Computed values

According to r2SCAN meta-GGA, Ca2ScF7 (space group P2_1/c) has a pressure derivative of the band gap of 11.7 meV/GPa, a theoretical derivative of the band gap with respect to ln V of -0.97 eV, a theoretical dE_g^dir/d ln V of -0.78 eV and a bulk modulus (K) of 83.2 GPa.
According to r2SCAN meta-GGA, Ba3Mo2O9 (space group R-3c) has a pressure derivative of the band gap of 7.0 meV/GPa, a theoretical derivative of the band gap with respect to ln V of -0.53 eV, a theoretical dE_g^dir/d ln V of -0.50 eV and a bulk modulus (K) of 75.9 GPa.
According to r²SCAN+U, CaLaAgFeO6 (space group P1) has a pressure derivative of the band gap of -38.8 meV/GPa, a theoretical derivative of the band gap with respect to ln V of 4.48 eV, a theoretical dE_g^dir/d ln V of 4.40 eV, a logarithmic derivative of the magnetic moment with respect to volume of 0.04 and a bulk modulus (K) of 115 GPa.
At the r2SCAN meta-GGA level, CaBi7Ti6O24 (space group P1) shows a pressure derivative of the band gap of -16.4 meV/GPa, a theoretical derivative of the band gap with respect to ln V of 1.39 eV, a theoretical dE_g^dir/d ln V of 2.26 eV and a bulk modulus (K) of 84.9 GPa.
At the r2SCAN meta-GGA level, SrSb2B4O12 (space group C2/c) shows a pressure derivative of the band gap of 78.8 meV/GPa, a theoretical derivative of the band gap with respect to ln V of -6.23 eV and a bulk modulus (K) of 79.2 GPa.
According to r²SCAN+rVV10, AgCuIn2Te4 (space group I-42m) has a pressure derivative of the band gap of 57.6 meV/GPa, a theoretical derivative of the band gap with respect to ln V of -2.81 eV, a theoretical dE_g^dir/d ln V of -2.81 eV and a bulk modulus (K) of 48.8 GPa.
According to r2SCAN meta-GGA, Ca5Ta4O15 (space group P-3c1) has a pressure derivative of the band gap of 16.5 meV/GPa, a theoretical derivative of the band gap with respect to ln V of -2.54 eV, a theoretical dE_g^dir/d ln V of -2.54 eV and a bulk modulus (K) of 154 GPa.
According to r²SCAN+rVV10, C6H4CdN4S2 (space group P2_1/m) has a pressure derivative of the band gap of -57.8 meV/GPa, a theoretical derivative of the band gap with respect to ln V of 0.68 eV, a theoretical dE_g^dir/d ln V of 0.36 eV and a bulk modulus (K) of 11.8 GPa.
At the r²SCAN+rVV10 level, C18H12CuN6S4 (space group P-1) shows a pressure derivative of the band gap of -19.4 meV/GPa, a theoretical derivative of the band gap with respect to ln V of 0.28 eV, a theoretical dE_g^dir/d ln V of -0.35 eV and a bulk modulus (K) of 14.4 GPa.
At the r2SCAN meta-GGA level, Hf2N2Se (space group P-3m1) shows a pressure derivative of the band gap of -0.9 meV/GPa, a theoretical derivative of the band gap with respect to ln V of 0.14 eV, a theoretical dE_g^dir/d ln V of -1.10 eV and a bulk modulus (K) of 167 GPa.
According to r2SCAN meta-GGA, Bi2Ge3O9 (space group P63/m) has a pressure derivative of the band gap of -17.5 meV/GPa, a theoretical derivative of the band gap with respect to ln V of 0.87 eV, a theoretical dE_g^dir/d ln V of 0.87 eV and a bulk modulus (K) of 49.9 GPa.
According to r2SCAN meta-GGA, Li8Ta2O9 (space group P-1) has a pressure derivative of the band gap of 11.6 meV/GPa, a theoretical derivative of the band gap with respect to ln V of -1.26 eV, a theoretical dE_g^dir/d ln V of -1.04 eV and a bulk modulus (K) of 108 GPa.
According to r²SCAN+rVV10, C15H10BF2NO (space group P-1) has a pressure derivative of the band gap of -66.8 meV/GPa, a theoretical derivative of the band gap with respect to ln V of 0.91 eV, a theoretical dE_g^dir/d ln V of 0.86 eV and a bulk modulus (K) of 13.7 GPa.
At the r2SCAN meta-GGA level, CaMg2Al2N4 (space group Cm) shows a pressure derivative of the band gap of 40.6 meV/GPa, a theoretical derivative of the band gap with respect to ln V of -5.63 eV, a theoretical dE_g^dir/d ln V of -5.87 eV and a bulk modulus (K) of 139 GPa.
According to r2SCAN meta-GGA, cubic perovskite AgMgF3 (space group Pm-3m) has a pressure derivative of the band gap of 2.6 meV/GPa, a theoretical derivative of the band gap with respect to ln V of -0.24 eV, a theoretical dE_g^dir/d ln V of -1.32 eV and a bulk modulus (K) of 92.9 GPa.
According to r²SCAN+rVV10, Cs3CdCl5 (space group I4/mcm) has a pressure derivative of the band gap of 52.7 meV/GPa, a theoretical derivative of the band gap with respect to ln V of -0.82 eV, a theoretical dE_g^dir/d ln V of -0.82 eV and a bulk modulus (K) of 15.6 GPa.